| formula | case | method | remark | result |
|---|---|---|---|---|
| clean (0001) surface of ruthenium | band of the C-C stretch of CH bonded to two C and Ru (mixed with the bend of CH bonded to two C and Ru; the highest in wavenumber of 4 such; 4 modes per cell) at the reacting site after the step RuCp2 → C10H9Ru* + H* (RuCp2 dissociates at a C-H bond of a ring), cell covering 1.0 square nanometres | rev-vdW-DF2 | the product may have lower forms | mean length of the stretching bonds 1.434 Å |
| (101)-oriented alpha-cristobalite SiO2 with 4.9 Q3 Si-OH surface sites per nm² | band of the symmetric C-H stretch of CH3 bonded to N (6 modes per cell) at the reacting site after the step Ge-O-H* + Hf(NMe2)4 → Ge-O-Hf(NMe2)3* + HNMe2 (earlier: GeCl4 binds at O-H and loses Cl as HCl, then H2O replaces the grafted group's Cl with OH, releasing HCl (three times)), cell covering 1.6 square nanometres | rev-vdW-DF2 | the product may have lower forms | mean length of the stretching bonds 1.110 Å |
| Si(110) covered with hydrogen except at the reacting site | band of the Ge-H stretch of GeH bonded to Ge and two Si (one mode per cell) at the reacting site after the step GeH4(g) → GeH3* + H* (at two bonded surface atoms (bare Ge and bare Ge)), cell covering 1.3 square nanometres | rev-vdW-DF2 | the product may have lower forms | mean length of the stretching bonds 1.557 Å |
| HfO2(-111) (monoclinic, hydroxylated, terminal OH 2.3/nm², bridging OH 2.3/nm²) | band of the Hf-F stretch of F bonded to Hf and Mo (mixed with the skeletal bend at Mo bonded to five F and two O; Hf-O stretch of OH bonded to two Hf; the lower in wavenumber of 2 such; one mode per cell) at the reacting site before the step O-MoF5* + H2O → O-MoF4(OH)* + HF (earlier: MoF6 binds at O-H and loses F as HF), cell covering 1.3 square nanometres | r2SCAN+rVV10 | other bonds also changed, which the equation doesn't show | mean length of the stretching bonds 2.165 Å; Cartesian force constant between the bond's two atoms (along the bond) 4.4 eV/Å² |
| amorphous InGaZnO4 surface carrying 6.9 × 10¹⁴ OH/cm² | band of the Ga-O stretch of OH bonded to Ga (mixed with the Al-C stretch of CH3 bonded to Al; the higher in wavenumber of 2 such; 2 modes per cell) at the reacting site after the step O-H* + O-AlMe2* → (O)2AlMe* + CH4 (earlier: AlMe3 monomer binds at O-H and loses Me as CH4), cell covering 1.2 square nanometres | DFT (PBEsol) | one small patch, and a learned potential made the glass; another conformer than in r2SCAN+rVV10; the product may have lower forms | mean length of the stretching bonds 1.780 Å |
| clean (110) surface of molybdenum | band of the symmetric Mo-F stretch of F bonded to three Mo (2 modes per cell) at the reacting site before the step WF4* → WF3* + F* (earlier: WF6 dissociates at its bond to F, then the fragment gives F to the face), cell covering 1.1 square nanometres | DFT (PBEsol) | - | mean length of the stretching bonds 2.169 Å |
| (0001)-oriented β-Si3N4 with 6.0 NH2 and 6.0 NH surface species per nm² | band of the Mo-N stretch of N bonded to two C and Mo (mixed with the skeletal bend at C bonded to three C and N; the lower in wavenumber of 2 such; one mode per cell) at the reacting site after the step N-H* + Mo(NtBu)2(NMe2)2 → N-Mo(NtBu)2(NMe2)* + HNMe2, cell covering 1.5 square nanometres | DFT (PBEsol) | the product may have lower forms | mean length of the stretching bonds 1.961 Å |
| (10-10) face of AlN whose topmost Al atoms each carry one NH2 and whose topmost N atoms each carry one H | band of the Al-N stretch of NH bonded to Al and Mo (mixed with the Mo-N stretch of NH bonded to Al and Mo; one mode per cell) at the reacting site after the step N-H* + MoO2Cl2 → N-MoO2Cl* + HCl, cell covering 0.9 square nanometres | r2SCAN+rVV10 | the product may have lower forms | mean length of the stretching bonds 1.842 Å; Cartesian force constant between the bond's two atoms (along the bond) 12.5 eV/Å²; share of the named motion in the band 37 % |